Calculated properties

K3Sr3OsO8 [R-3m]
functional: r2SCAN meta-GGA
Os-projected spin moment magnitude from a calculation with spin-orbit coupling: 0.38 μB
total spin mag. moment incl. SO coupling: 0.84 μB per formula unit

Ca-La-Co compound CaLa2Co2 [Cmmm]
functional: r2SCAN meta-GGA
calcium electric field gradient (Vzz): 0.59 ×10²¹ V/m²
(Vxx − Vyy)/Vzz at the Ca site: 0.55
Ca quadrupolar coupling magnitude: 0.578 MHz
Ca NQR frequency ν_NQR (highest line): 0.120 MHz
lanthanum electric field gradient (Vzz): -2.91 ×10²¹ V/m²
(Vxx − Vyy)/Vzz at the La site: 0.23

YTa(PO4)2(SO4) [Cc]
functional: r2SCAN meta-GGA
cell volume per atom: 15 A^3/atom

CuCd2TeO6 [C2/m]
functional: HSE06 hybrid DFT
theoretical Eg^dir: 2.66 eV
theoretical electronic band gap Eg with SOC included: 2.61 eV

As2P [Cm]
functional: r2SCAN+rVV10
average volume of arsenic atoms by Bader partitioning: 22.9 Å3
average volume of phosphorus atoms by Bader partitioning: 23.1 Å3

Tl3SbO7 [Cmcm]
functional: r2SCAN meta-GGA
formation energy per atom: -1.0 eV/atom

Mg11Pd4In9 [Cmmm]
functional: r2SCAN meta-GGA
ωp: 5.00 eV
root mean square (RMS) electron velocity on the Fermi surface: 8.25 ×10⁵ m/s
λ × ρ0: 17.6 ×10⁻¹⁶ Ω m²
lowest Drude plasma frequency: 4.24 eV
maximum plasma frequency: 6.22 eV
resistivity–mean free path product along the best axis: 12.8 ×10⁻¹⁶ Ω m²

CmZnPO [R-3m]
functional: r2SCAN meta-GGA
oxygen electric field gradient (Vzz): -1.23 ×10²¹ V/m²
(Vxx − Vyy)/Vzz at the O site: 0.04
O quadrupolar coupling magnitude: 0.760 MHz
O NQR frequency ν_NQR (highest line): 0.228 MHz